Simulation summary

1. LiCuO2 (lithium copper oxide) (Fd-3m): r²SCAN+U calculated density 4.98 g cm⁻³, energy relative to competing phases 12 meV atom⁻¹
2. SbBrCl6 (C2/m): optB86b-vdW E_form -0.64 eV atom⁻¹